First-principles data

GeLa3S2(0 1 0) surface (space group Immm, #71), 8.9 Å film | HSE06 (remark: doubtful: it includes the strain energy of another functional's geometry) | surface energy 0.64 J/m2
PSb2Y3(1 0 0) surface (space group I4/mmm, #139), 8.4 Å film | r²SCAN | surface energy 1.13 J/m2
Ir5Ru(1 1 0) surface (space group P4/mmm, #123), 7.6 Å film | r2SCAN+SOC (remark: doubtful: it includes the strain energy of another functional's geometry) | surface energy 3.17 J/m2
β-WB (space group Cmcm), (100) surface, 9.5 Å film | HSE06 (remark: doubtful: it includes the strain energy of another functional's geometry) | surface energy 4.02 J/m2
AsBaCaCdP(1 0 0) surface (space group Cmc2_1, #36), 8.7 Å film | PET-OMAD-S (machine-learned potential) | surface energy 0.84 J/m2
CoNi3Pd(11-20) surface (space group R3m, #160), 7.6 Å film | MACE-MPA-0 (machine-learned potential) | surface energy 2.08 J/m2
GaTaO4 (gallium tantalate) (space group Pbcn, #60), (0 1 0) facet, 17.4 Å film | HSE06 | surface energy 1.15 J/m2
Y2Te3 (space group Fddd), (001) surface, 12.9 Å film | HISS (remark: doubtful: it includes the strain energy of another functional's geometry) | surface energy 0.39 J/m2
LiMgPdSn(1 1 0) surface (space group F-43m, #216), 6.8 Å film | LDA (remark: doubtful: it includes the strain energy of another functional's geometry) | surface energy 1.05 J/m2
Cr4V5Zn(1 1 0) surface (space group P4/mmm, #123), 6.2 Å film | HSE06 (remark: doubtful: it includes the strain energy of another functional's geometry) | surface energy 3.06 J/m2
Cd2P4Sr3(0 1 0) surface (space group C2/m, #12), 4.3 Å film | PET-OMat-S+D3(BJ) (machine-learned potential) | surface energy 0.91 J/m2
CsBrF6 (cesium hexafluorobromate) (space group R-3m, #166), (11-20) facet, 8.6 Å film | r2SCAN-L (remark: doubtful: it includes the strain energy of another functional's geometry) | surface energy 0.12 J/m2